Computed values

Formula, Symmetry, System, experimental value, Theory, Remark, Result
tetragonal PdPtNi2GeSi, "P4mm, no. 99", -1.6% [110] uniaxial strain, -, HSE06, -, cell volume per atom 12.8 A^3/atom
monoclinic La2AgF8, "C2/m, no. 12", -, -, PET-MAD-S 1.6 (machine-learned potential), -, lowest q = 0 optical phonon frequency ν_opt (minus sign if imaginary) 11.74 cm^-1
cubic VRuP, "F-43m, no. 216", in the VRuAs lattice, -, M08-HX, -, computed lowest direct bandgap 4.210 eV
tetragonal Be2SnPbSb4, "I-4, no. 82", -, -, PET-OMAD-S (machine-learned potential), -, G_Hill 23.56 GPa; Young's modulus (Voigt–Reuss–Hill average) 60.86 GPa; highest Γ-point phonon frequency of the simulation cell 497.6 cm^-1; enthalpy of mixing ΔH_mix from the I-42d end members BeSnSb2 and BePbSb2 0.667 meV per atom; polycrystalline Poisson's ratio ν (Hill average) 0.292; polycrystalline longitudinal sound velocity 3.607 km/s
rhombohedral Ga3C, "R-3m, no. 166", in the Al3C lattice, -, r2SCAN, -, basal-plane ρλ 8.357 10⁻¹⁶ Ω m²; c-axis resistivity–mean free path product 11.32 10⁻¹⁶ Ω m²
orthorhombic BaCaBi2O4I2, "Amm2, no. 38", biaxially strained by +2% in the (001) plane, -, r2SCAN, -, lowest q = 0 optical phonon frequency ν_opt (minus sign if imaginary) 42.04 cm^-1; mean high-frequency relative permittivity 4.539; n_∞ (orientational average) 2.131
trigonal CsNaPbF6, "P312, no. 149", -, -, r2SCAN, doubtful, directional harmonic mean hole mass ⟨1/m_h*⟩⁻¹ 4.090 m_0
Ti6Mn3Tl2In, Cmmm, -, -, MACE-MPA-0 (machine-learned potential), -, G_Hill 28.34 GPa; Young's modulus (Voigt–Reuss–Hill average) 77.26 GPa; highest Γ-point phonon frequency of the simulation cell 222.4 cm^-1; enthalpy of mixing ΔH_mix from the P4/mmm end members Ti2MnIn and Ti2MnTl 2.286 meV per atom; polycrystalline Poisson's ratio ν (Hill average) 0.363; polycrystalline longitudinal sound velocity 4.015 km/s
Sn2CSi5, P-42m, -, -, SevenNet-0 (machine-learned potential), -, lowest q = 0 optical phonon frequency ν_opt (minus sign if imaginary) 54.90 cm^-1
orthorhombic FeMn3B2, "Fmm2, no. 42", biaxially strained by -1% in the (001) plane, -, r2SCAN, -, longest center-to-vertex distance in the Mn coordination polyhedron 2.769 Å; relative change in the (001) interplanar spacing 1.145 %
BaSrPd2Si2Ge4, Amm2, -, -, vdW-DF3-opt1, -, formation energy per atom -0.59 eV per atom
chalcopyrite silver aluminium selenide, -, -, -, PBEsol, -, G_Hill 18.28 GPa; Young's modulus (Voigt–Reuss–Hill average) 49.93 GPa; elastic constant C11 80.58 GPa; elastic constant C12 54.77 GPa; elastic constant C13 54.08 GPa; elastic constant C33 72.97 GPa
L21 Co2MnGa, -, +1.6% [110] uniaxial strain, "unstrained Co2MnGa (L21, Fm-3m): ordered moment 3 μB (for Mn)", LDA, -, density of states N(E) averaged over approximately E_F ± 0.2 eV 0.607 states/eV per atom; ⟨v_F⟩ 1.799 10⁵ m/s; DOS spin polarization near E_F 74.78 %; maximum local spin moment 2.591 μB
cubic Pt4AlGa3Ge4, "P-43m, no. 215", -, -, r2SCAN, -, density of states N(E) averaged over approximately E_F ± 0.4 eV 0.334 states/eV per atom; highest Γ-point phonon frequency of the simulation cell 270.8 cm^-1; enthalpy of mixing ΔH_mix from the F-43m end members PtGaGe and PtAlGe -1.070 meV per atom
orthorhombic ordered Ba0.75Ca0.25, "Pmm2, no. 25", -, -, r2SCAN, doubtful, ⟨v_F⟩ 1.907 10⁵ m/s
orthorhombic HfNb5Pd2, "Immm, no. 71", -, -, WC, -, density of states N(E) averaged over approximately E_F ± 0.2 eV 1.053 states/eV per atom
rhombohedral CdAlBiS, "R3m, no. 160", -, -, AK13, -, directional harmonic mean hole mass ⟨1/m_h*⟩⁻¹ 0.181 m_0
tetragonal InHCl, "I4/mmm, no. 139", under an applied pressure of 4 GPa, -, HISS, without LO-TO splitting, highest-frequency Γ mode without LO–TO splitting 4404 cm^-1
Ba2MgAs2, Cmc21, -, -, PBEsol, doubtful, mean high-frequency relative permittivity 9.652; n_∞ (orientational average) 3.107
tetragonal SrRh2B2N, "I4/mmm, no. 139", -, -, PBEsol, -, lowest q = 0 optical phonon frequency ν_opt (minus sign if imaginary) 127.4 cm^-1; ρ_ph(300 K) in the ab plane 10.28 uOhm cm; c-axis electron-phonon resistivity at 300 K 52.17 uOhm cm; λ_e-ph 0.326; electron mean free path (EMFP) at 300 K 12.73 nm
rhombohedral ordered InAs0.4P0.6, "R3m, no. 160", -, -, GFN1-xTB (tight binding), -, elastic constant C44 14.95 GPa; polycrystalline Poisson's ratio ν (Hill average) 0.364; calculated Vickers hardness (empirical relation) 2.753 GPa; polycrystalline longitudinal sound velocity 4.132 km/s; S-wave velocity of the polycrystalline material 1.909 km/s; θ_D from the mean sound velocity 213.1 K
In3GaAl3P7, R3m, -, -, r2SCAN, -, lowest q = 0 optical phonon frequency ν_opt (minus sign if imaginary) 37.55 cm^-1; average lattice thermal conductivity at 300 K 27.58 W/m-K; in-plane (⊥ c) lattice thermal conductivity at 300 K 33.21 W/m-K; c-axis phonon thermal conductivity κ_ph at T = 300 K 16.31 W/m-K; directionally averaged lattice thermal conductivity at 300 K without isotope scattering 27.80 W/m-K
rhombohedral MgSc2HfO6, "R3, no. 146", -, -, SevenNet-0 (machine-learned potential), -, lowest q = 0 optical phonon frequency ν_opt (minus sign if imaginary) 159.4 cm^-1
tetragonal Hf2Cu, "P4/mmm, no. 123", -, -, r2SCAN, -, formation energy per atom -0.06 eV per atom